{"compound": "BaIr2Ga2", "space_group": "P4/nmm, no. 129", "method": "r2SCAN", "heat of formation [eV atom⁻¹]": -0.53}
{"compound": "La5IrIn2", "space_group": "Pbam, no. 55", "method": "r2SCAN+rVV10", "heat of formation [eV atom⁻¹]": -0.60}
{"compound": "GaSi2Sb", "space_group": "I-42d", "method": "HSE06", "calculated energy gap [eV]": 0.84}
{"compound": "ScNi2Ge", "space_group": "P63/mmc", "method": "r2SCAN", "heat of formation [eV atom⁻¹]": -0.64}
{"compound": "Fe6Ga", "space_group": "R-3m", "method": "PBEsol", "mean current spin polarization ⟨P⟩ (e-ph scattering only) [%]": 55, "max. current spin polarization P_max over all directions (e–ph scattering only) [%]": 58, "abs(mean current spin polarization), e–ph scattering only [%]": 55, "electron-phonon resistivity at 300 K along the direction of highest conductivity [μΩ·cm]": 25.78}
{"compound": "Sr3Sc4O9", "space_group": "R3", "method": "r2SCAN0", "heat of formation [eV atom⁻¹]": -3.57}
{"compound": "HoFeO3", "space_group": "Pnma", "method": "Boltzmann equation in r2SCAN+U", "coherence fraction κC/κL at 300 K (r2SCAN+U, BTE) [%]": 9.00, "mode-averaged phonon linewidth normalized by frequency at 300 K in r2SCAN with a Hubbard U correction [%]": 2.5}
{"compound": "La2ZrO5", "space_group": "Pnma", "system": "elements: metals", "method": "r2SCAN", "ΔE for the lowest-energy site swap of two unlike atoms [eV]": 1.91}
{"compound": "CuInSiTe4", "space_group": "I-4, no. 82", "method": "r2SCAN", "modulus of rigidity (G) [GPa]": 18, "Young's modulus (Y) [GPa]": 45}
{"compound": "Cu2GaBS4", "space_group": "I-4", "method": "r2SCAN", "calculated min. direct gap [eV]": 2.20}
{"compound": "BiScS3", "space_group": "Pnma, no. 62", "system": "temperature: 300", "method": "Boltzmann equation in r2SCAN+rVV10", "direction-averaged lattice contribution to the thermal conductivity at 300 K from Boltzmann transport theory at the r2SCAN level [W/(m K)]": 2.85, "worst-direction phonon thermal conductivity kph at 300 K (Boltzmann transport, r2SCAN) [W/(m K)]": 1.33, "ratio of maximum to minimum directional lattice thermal conductivity at 300 K from the Boltzmann transport equation with the r2SCAN functional": 4.20, "⟨Γ/ω⟩ (phonon BTE, r2SCAN, 300 K) [%]": 1.92, "Wigner coherence term as a fraction of the total lattice thermal conductivity at 300 K (r2SCAN, Boltzmann transport) [%]": 7.23}
{"compound": "SrZn2As2", "space_group": "P-3m1, no. 164", "system": "temperature: 300, mass of: Sr, mass: 300.0", "method": "Boltzmann equation in r2SCAN, with Sr's mass set to 300", "directionally averaged κL at 300 K from the r2SCAN phonon BTE with one element's mass altered [W/(m K)]": 3.67, "largest eigenvalue of κ_lat (r2SCAN, phonon BTE, T = 300 K, one element's mass altered) [W/(m K)]": 3.99, "lattice thermal conductivity along the least conductive direction at 300 K (BTE, r2SCAN, one element's atomic mass modified) [W/(m K)]": 3.04, "lattice thermal conductivity anisotropy κ_max/κ_min at 300 K with one element's mass changed (BTE, r2SCAN)": 1.31, "isotopically pure average lattice thermal conductivity at 300 K (r2SCAN, BTE, one element's mass changed) [W/(m K)]": 3.70, "mean phonon Γ/ω at 300 K (r2SCAN BTE, atomic mass of one species altered) [%]": 2.05}